* copper aluminum disulfide [C222]: r²SCAN energy of formation -0.85 eV per atom
* Y₄MnFe₃O₁₂ [Pc]: r²SCAN energy of formation -2.86 eV per atom
* Mg8Fe2O11 [P-3m1]: r²SCAN energy of formation -2.63 eV per atom
* Cu2MnHfS4 [C2/c]: r2SCAN+rVV10 energy of formation -1.03 eV per atom
* CuTiTaO5 [C2/m]: r²SCAN energy of formation -2.65 eV per atom
* ScGaHfO₅ [Cmc2₁]: r²SCAN energy of formation -3.21 eV per atom
* Sc₂Pd₄GaGe [P4/mmm]: r²SCAN energy of formation -0.83 eV per atom
* Ni₂Sb₂Se₅ [P3m1]: r2SCAN+rVV10 energy of formation -0.27 eV per atom
* strontium chromite [C222₁]: r2SCAN+U energy of formation -2.61 eV per atom
* Ru₂O₂(SO₄) [P4₂/mbc]: r2SCAN+rVV10 energy of formation -1.03 eV per atom
* TlAuS₂ [Cmcm]: r²SCAN energy of formation -0.21 eV per atom
* InAl₂GeO₆ [R3̄]: r2SCAN+U energy of formation -2.56 eV per atom
* strontium carbide [C2/m]: r2SCAN+rVV10 energy of formation -0.14 eV per atom [experiment: SrC2 (I4/mmm): formation enthalpy = -18 kcal/mol, or -0.26 eV/atom (298 K)]
* antimony arsenide [P2/m]: r²SCAN energy of formation 0.02 eV per atom
* InHfSbS₅ [P2₁/m]: r2SCAN+rVV10 energy of formation -1.01 eV per atom
* Mn₂Rh₂H [Cmce]: r²SCAN energy of formation -0.36 eV per atom
* Mg₂Fe₂Se₅ [Pbcm]: r2SCAN+rVV10 energy of formation -0.80 eV per atom
* FeScAlCrTe₆ [P3̄1c]: r2SCAN+rVV10 energy of formation -0.53 eV per atom
* PdAs2S4 [Pca21]: r2SCAN+rVV10 energy of formation -0.25 eV per atom
* CaIn₃Ge₄ [P2/c]: r²SCAN energy of formation -0.18 eV per atom
* Zn₃O₂Te [P1]: r2SCAN+rVV10 energy of formation -1.22 eV per atom
* AlRuVO₅ [P2₁/c]: r2SCAN+U energy of formation -2.32 eV per atom
* FeScSb₂O₆ [P1̄]: r2SCAN+U+rVV10 energy of formation -2.09 eV per atom
* Mg₂ZnO₃ [R3m]: r2SCANh energy of formation -2.47 eV per atom
* V₆Rh₇Bi₇ [R3]: LDA energy of formation -0.03 eV per atom
* Sr₃RuSb₃ [C2/m]: r²SCAN energy of formation -0.91 eV per atom
* LaSc₂Ge₃ [P1̄]: r²SCAN energy of formation -0.85 eV per atom
* Ba₃Ni₃As₄ [C2/m]: r²SCAN energy of formation -0.83 eV per atom
* PdSi₆ [C2/m]: r²SCAN energy of formation -0.11 eV per atom
* K₂Nb₃SbO₁₁ [P1]: r²SCAN energy of formation -2.53 eV per atom
* AgAu₄Zn₄Ga [P4/m]: r2SCAN+rVV10 energy of formation -0.15 eV per atom
* CrRu4Ga2Al [I4mm]: r²SCAN energy of formation -0.36 eV per atom